Simulation summary

Formula & Space group & Functional & Average distance d_avg from Ta to the 7 nearest atoms [Å] & Average distance d_avg from Nb to the 7 nearest atoms [Å] \\
\hline
TaNbPdS₆ & #8 & r2SCAN+D3(BJ) & 2.499 & 2.506 \\